First-principles data

amorphous In-Ga-Zn oxide (In:Ga:Zn = 5:1:6), In atom (neighbours O at 2.11, 2.12, 2.13, 2.16, 2.33 and 2.39 Å; nearest metal Zn at 3.03 Å; 4.4 Å from the defect) at an O vacancy (charge +1; the missing O was bonded to 2 In, 1 Ga and 1 Zn; nearest metals Ga at 1.8 Å, In at 2.0 Å, Zn at 2.4 Å, In at 2.7 Å and In at 3.6 Å) by HSE06 on r²SCAN geometries (remark: not checked against measurements; a learned potential made the glass; this method's Ga and In couplings were 30 to 70% too small in two measured radicals; the isotropic part lacks core polarization; this form is never the stable one in HSE06) -> isotropic hyperfine parameter a for In-115 108 MHz, ¹¹⁵In hyperfine interaction along the principal axis of weakest coupling 103 MHz, ¹¹⁵In hyperfine coupling tensor principal component (intermediate in magnitude) 103 MHz, ¹¹⁵In HFCC (largest-magnitude principal component) 117 MHz
amorphous InGaZnO4 (cooled at 3 K/ps), In atom (neighbours O at 2.12, 2.12, 2.16, 2.16, 2.18 and 2.57 Å; nearest metal Ga at 2.86 Å; 4.51 Å from the defect) at an O vacancy (charge +1; the missing O was bonded to 1 In, 1 Ga and 2 Zn; nearest metals Ga at 1.9 Å, Zn at 2.0 Å, Zn at 2.3 Å, In at 2.5 Å and Zn at 3.0 Å) by HSE06 on r²SCAN geometries (remark: not checked against measurements; a learned potential made the glass; this method's Ga and In couplings were 30 to 70% too small in two measured radicals; the isotropic part lacks core polarization; this form is never the stable one in HSE06) -> isotropic hyperfine parameter a for In-115 88.4 MHz, ¹¹⁵In hyperfine interaction along the principal axis of weakest coupling 86.7 MHz, ¹¹⁵In hyperfine coupling tensor principal component (intermediate in magnitude) 87.1 MHz, ¹¹⁵In HFCC (largest-magnitude principal component) 91.3 MHz
amorphous In-Ga oxide (In:Ga = 1:2), In atom (neighbours O at 2.09, 2.18, 2.20 and 2.42 Å; nearest metal Ga at 3.09 Å; 2.07 Å from the defect) with the most spin in its sphere at an O vacancy (charge +1; the missing O was bonded to 1 In and 2 Ga; nearest metals In at 2.1 Å, Ga at 2.3 Å, Ga at 2.4 Å, In at 3.1 Å and Ga at 3.5 Å) by HSE06 on r²SCAN geometries (remark: not checked against measurements; a learned potential made the glass; this method's Ga and In couplings were 30 to 70% too small in two measured radicals; the isotropic part lacks core polarization; this form is never the stable one in HSE06) -> isotropic hyperfine parameter a for In-115 6527 MHz, ¹¹⁵In hyperfine interaction along the principal axis of weakest coupling 6437 MHz, ¹¹⁵In hyperfine coupling tensor principal component (intermediate in magnitude) 6442 MHz, ¹¹⁵In HFCC (largest-magnitude principal component) 6703 MHz
a-In–Ga–Zn–O with cation ratio In:Ga:Zn = 4:1:1, In atom (neighbours O at 2.17, 2.19, 2.19, 2.27, 2.29 and 2.33 Å; nearest metal Zn at 2.89 Å; 4.27 Å from the defect) at an O vacancy (charge +1; the missing O was bonded to 3 In; nearest metals In at 1.8 Å, In at 2.3 Å, In at 2.7 Å, In at 3.8 Å and In at 3.9 Å) by r2SCAN (remark: not checked against measurements; a learned potential made the glass; it may ionize in a larger cell; this method's Ga and In couplings were 30 to 70% too small in two measured radicals; the isotropic part lacks core polarization; this form is never the stable one in HSE06) -> isotropic hyperfine parameter a for In-115 268 MHz, ¹¹⁵In hyperfine interaction along the principal axis of weakest coupling 266 MHz, ¹¹⁵In hyperfine coupling tensor principal component (intermediate in magnitude) 266 MHz, ¹¹⁵In HFCC (largest-magnitude principal component) 270 MHz
amorphous In-Ga-Zn oxide (In:Ga:Zn = 1:2:1), In atom (neighbours O at 2.10, 2.14, 2.16 and 2.17 Å; nearest metal Ga at 2.98 Å; 1.85 Å from the defect) at an O vacancy (charge +1; the missing O was bonded to 1 In and 2 Ga; nearest metals Ga at 1.7 Å, In at 1.8 Å, Ga at 2.8 Å, Zn at 3.3 Å and Ga at 3.4 Å) by HSE06 on r²SCAN geometries (remark: not checked against measurements; a learned potential made the glass; this method's Ga and In couplings were 30 to 70% too small in two measured radicals; the isotropic part lacks core polarization; this form is never the stable one in HSE06) -> isotropic hyperfine parameter a for In-115 2431 MHz, ¹¹⁵In hyperfine interaction along the principal axis of weakest coupling 2361 MHz, ¹¹⁵In hyperfine coupling tensor principal component (intermediate in magnitude) 2364 MHz, ¹¹⁵In HFCC (largest-magnitude principal component) 2569 MHz
amorphous InZnO_x (In/Zn = 1/1), In atom (neighbours O at 2.07, 2.11, 2.13, 2.16 and 2.39 Å; H at 2.43 Å; nearest metal Zn at 2.99 Å; 2.43 Å from the defect) at interstitial H (charge 0; as H on metal; nearest metals Zn at 1.7 Å, In at 2.1 Å, In at 2.4 Å, In at 3.0 Å and In at 3.3 Å) by HSE06 on r²SCAN geometries (remark: a learned potential made the glass; the structure isn't a minimum in HSE06; this method's Ga and In couplings were 30 to 70% too small in two measured radicals; the isotropic part lacks core polarization; this form is never the stable one in HSE06) -> isotropic hyperfine parameter a for In-115 -86.6 MHz, ¹¹⁵In hyperfine interaction along the principal axis of weakest coupling -84.1 MHz, ¹¹⁵In hyperfine coupling tensor principal component (intermediate in magnitude) -85.8 MHz, ¹¹⁵In HFCC (largest-magnitude principal component) -90.0 MHz
amorphous InZnO_x (In/Zn = 1/2), In atom (neighbours O at 2.09, 2.09, 2.10 and 2.19 Å; nearest metal Zn at 2.99 Å; 2.03 Å from the defect) with the most spin in its sphere at an O vacancy (charge +1; the missing O was bonded to 2 In and 2 Zn; nearest metals In at 2.0 Å, Zn at 2.1 Å, In at 2.2 Å, Zn at 2.9 Å and Zn at 3.5 Å) by r2SCAN (remark: not checked against measurements; a learned potential made the glass; it may ionize in a larger cell; this method's Ga and In couplings were 30 to 70% too small in two measured radicals; the isotropic part lacks core polarization; this form is never the stable one in HSE06) -> isotropic hyperfine parameter a for In-115 1160 MHz, ¹¹⁵In hyperfine interaction along the principal axis of weakest coupling 1117 MHz, ¹¹⁵In hyperfine coupling tensor principal component (intermediate in magnitude) 1120 MHz, ¹¹⁵In HFCC (largest-magnitude principal component) 1242 MHz
amorphous In-Ga-Zn oxide (In:Ga:Zn = 10:1:1), In atom (neighbours O at 2.10, 2.11, 2.13, 2.15 and 2.22 Å; nearest metal In at 3.18 Å; 2.35 Å from the defect) at an O vacancy (charge +1; the missing O was bonded to 4 In; nearest metals In at 2.2 Å, In at 2.2 Å, In at 2.3 Å, In at 2.3 Å and In at 3.4 Å) by LAK on r²SCAN geometries (remark: not checked against measurements; a learned potential made the glass; it may ionize in a larger cell; the isotropic part lacks core polarization; this form is never the stable one in HSE06) -> isotropic hyperfine parameter a for In-115 191 MHz, ¹¹⁵In hyperfine interaction along the principal axis of weakest coupling 180 MHz, ¹¹⁵In hyperfine coupling tensor principal component (intermediate in magnitude) 181 MHz, ¹¹⁵In HFCC (largest-magnitude principal component) 211 MHz
a-In–Ga–Zn–O with cation ratio In:Ga:Zn = 2:1:1, In atom (neighbours O at 2.03, 2.11, 2.13 and 2.38 Å; nearest metal In at 3.14 Å; 1.42 Å from the defect) with the most spin in its sphere at an O vacancy (charge +1; the missing O was bonded to 3 In and 1 Zn; nearest metals In at 1.4 Å, In at 2.5 Å, In at 2.6 Å, Zn at 2.6 Å and Zn at 3.6 Å) by LAK on r²SCAN geometries (remark: not checked against measurements; a learned potential made the glass; it may ionize in a larger cell; the isotropic part lacks core polarization; this form is never the stable one in HSE06) -> isotropic hyperfine parameter a for In-115 4048 MHz, ¹¹⁵In hyperfine interaction along the principal axis of weakest coupling 3987 MHz, ¹¹⁵In hyperfine coupling tensor principal component (intermediate in magnitude) 3992 MHz, ¹¹⁵In HFCC (largest-magnitude principal component) 4165 MHz
a-In–Ga–Zn–O with cation ratio In:Ga:Zn = 2:1:2, In atom (neighbours O at 2.05, 2.13, 2.15, 2.17 and 2.23 Å; nearest metal Ga at 2.89 Å; 2.36 Å from the defect) at an O vacancy (charge +1; the missing O was bonded to 3 In and 1 Ga; nearest metals Ga at 1.8 Å, In at 2.4 Å, In at 2.4 Å, In at 2.5 Å and Ga at 3.6 Å) by LAK on r²SCAN geometries (remark: not checked against measurements; a learned potential made the glass; the isotropic part lacks core polarization; this form is never the stable one in HSE06) -> isotropic hyperfine parameter a for In-115 24.1 MHz, ¹¹⁵In hyperfine interaction along the principal axis of weakest coupling 19.5 MHz, ¹¹⁵In hyperfine coupling tensor principal component (intermediate in magnitude) 20.5 MHz, ¹¹⁵In HFCC (largest-magnitude principal component) 32.2 MHz
a-In–Ga–Zn–O with cation ratio In:Ga:Zn = 3:1:1, In atom (neighbours O at 2.09, 2.13, 2.17, 2.18, 2.21 and 2.55 Å; nearest metal In at 3.13 Å; 5.32 Å from the defect) at an O vacancy (charge +1; the missing O was bonded to 4 In; nearest metals In at 2.1 Å, In at 2.2 Å, In at 2.5 Å, In at 2.6 Å and In at 3.6 Å) by HSE06 on r²SCAN geometries (remark: not checked against measurements; a learned potential made the glass; the structure isn't a minimum in HSE06; this method's Ga and In couplings were 30 to 70% too small in two measured radicals; the isotropic part lacks core polarization; this form is never the stable one in HSE06) -> isotropic hyperfine parameter a for In-115 52.7 MHz, ¹¹⁵In hyperfine interaction along the principal axis of weakest coupling 51.1 MHz, ¹¹⁵In hyperfine coupling tensor principal component (intermediate in magnitude) 51.3 MHz, ¹¹⁵In HFCC (largest-magnitude principal component) 55.6 MHz
a-In–Ga–Zn–O with cation ratio In:Ga:Zn = 3:2:1, In atom (neighbours O at 2.10, 2.12, 2.12, 2.17 and 2.19 Å; nearest metal Ga at 3.00 Å; 3.94 Å from the defect) at an O vacancy (charge +1; the missing O was bonded to 1 In, 1 Ga and 2 Zn; nearest metals Ga at 1.9 Å, Zn at 2.2 Å, Zn at 2.2 Å, In at 2.4 Å and In at 3.5 Å) by r2SCAN (remark: not checked against measurements; a learned potential made the glass; it may ionize in a larger cell; this method's Ga and In couplings were 30 to 70% too small in two measured radicals; the isotropic part lacks core polarization; this form is never the stable one in HSE06) -> isotropic hyperfine parameter a for In-115 126 MHz, ¹¹⁵In hyperfine interaction along the principal axis of weakest coupling 124 MHz, ¹¹⁵In hyperfine coupling tensor principal component (intermediate in magnitude) 124 MHz, ¹¹⁵In HFCC (largest-magnitude principal component) 131 MHz
amorphous InGaO_x (In/Ga = 1/1), In atom (neighbours O at 2.05, 2.05, 2.10, 2.19 and 2.58 Å; nearest metal Ga at 3.18 Å; 4.23 Å from the defect) at an O vacancy (charge +1; the missing O was bonded to 3 In and 1 Ga; nearest metals In at 1.9 Å, In at 2.1 Å, Ga at 2.4 Å, In at 2.6 Å and In at 3.8 Å) by HSE06 on r²SCAN geometries (remark: not checked against measurements; a learned potential made the glass; this method's Ga and In couplings were 30 to 70% too small in two measured radicals; the isotropic part lacks core polarization; this form is never the stable one in HSE06) -> isotropic hyperfine parameter a for In-115 86.0 MHz, ¹¹⁵In hyperfine interaction along the principal axis of weakest coupling 81.0 MHz, ¹¹⁵In hyperfine coupling tensor principal component (intermediate in magnitude) 82.0 MHz, ¹¹⁵In HFCC (largest-magnitude principal component) 96.0 MHz
a-In–Ga–Zn–O with cation ratio In:Ga:Zn = 1:3:6, In atom (neighbours O at 2.07, 2.16, 2.29 and 2.63 Å; nearest metal Zn at 3.20 Å; 2.04 Å from the defect) with the most spin in its sphere at an O vacancy (charge +1; the missing O was bonded to 1 In and 2 Zn; nearest metals In at 2.0 Å, Zn at 2.5 Å, Zn at 2.9 Å, Zn at 2.9 Å and Zn at 3.0 Å) by HSE06 on r²SCAN geometries (remark: not checked against measurements; a learned potential made the glass; it may ionize in a larger cell; this method's Ga and In couplings were 30 to 70% too small in two measured radicals; the isotropic part lacks core polarization; this form is never the stable one in HSE06) -> isotropic hyperfine parameter a for In-115 6214 MHz, ¹¹⁵In hyperfine interaction along the principal axis of weakest coupling 6134 MHz, ¹¹⁵In hyperfine coupling tensor principal component (intermediate in magnitude) 6136 MHz, ¹¹⁵In HFCC (largest-magnitude principal component) 6373 MHz
a-In–Ga–Zn–O with cation ratio In:Ga:Zn = 1:1:4, In atom (neighbours O at 2.11, 2.11, 2.12, 2.14 and 2.17 Å; nearest metal In at 3.15 Å; 3.03 Å from the defect) at an O vacancy (charge +1; the missing O was bonded to 1 In and 2 Zn; nearest metals Zn at 1.8 Å, In at 1.9 Å, Zn at 1.9 Å, Zn at 2.9 Å and In at 3.0 Å) by HSE06 on r²SCAN geometries (remark: not checked against measurements; a learned potential made the glass; this method's Ga and In couplings were 30 to 70% too small in two measured radicals; the isotropic part lacks core polarization; this form is never the stable one in HSE06) -> isotropic hyperfine parameter a for In-115 -21.0 MHz, ¹¹⁵In hyperfine interaction along the principal axis of weakest coupling -20.3 MHz, ¹¹⁵In hyperfine coupling tensor principal component (intermediate in magnitude) -21.0 MHz, ¹¹⁵In HFCC (largest-magnitude principal component) -21.6 MHz
a-In–Ga–Zn–O with cation ratio In:Ga:Zn = 3:1:2, In atom (neighbours O at 2.07, 2.13, 2.17, 2.17, 2.46 and 2.61 Å; nearest metal In at 3.27 Å; 4.53 Å from the defect) at interstitial H (charge 0; as H on metal; nearest metals Zn at 1.7 Å, Zn at 1.8 Å, Zn at 3.0 Å, In at 3.6 Å and In at 3.7 Å) by HSE06 on r²SCAN geometries (remark: a learned potential made the glass; the structure isn't a minimum in HSE06; this method's Ga and In couplings were 30 to 70% too small in two measured radicals; the isotropic part lacks core polarization; this form is never the stable one in HSE06) -> isotropic hyperfine parameter a for In-115 -52.4 MHz, ¹¹⁵In hyperfine interaction along the principal axis of weakest coupling -50.4 MHz, ¹¹⁵In hyperfine coupling tensor principal component (intermediate in magnitude) -53.0 MHz, ¹¹⁵In HFCC (largest-magnitude principal component) -53.7 MHz
amorphous InGaO_x (In/Ga = 1/5), In atom (neighbours O at 2.08, 2.09, 2.10, 2.22 and 2.38 Å; nearest metal Ga at 2.92 Å; 2.24 Å from the defect) at an O vacancy (charge +1; the missing O was bonded to 2 In and 2 Ga; nearest metals Ga at 2.1 Å, In at 2.2 Å, In at 2.2 Å, Ga at 2.6 Å and Ga at 3.1 Å) by HSE06 on r²SCAN geometries (remark: not checked against measurements; a learned potential made the glass; this method's Ga and In couplings were 30 to 70% too small in two measured radicals; the isotropic part lacks core polarization; this form is never the stable one in HSE06) -> isotropic hyperfine parameter a for In-115 1344 MHz, ¹¹⁵In hyperfine interaction along the principal axis of weakest coupling 1295 MHz, ¹¹⁵In hyperfine coupling tensor principal component (intermediate in magnitude) 1300 MHz, ¹¹⁵In HFCC (largest-magnitude principal component) 1437 MHz